DFT results

| Crystal | Space group | Theory | Total magnetic moment per atom [μ_B/atom] |
|---|---|---|---|
| LiHg₂Cd₄Ga | I4/mcm, no. 140 | r2SCAN | 0.0 |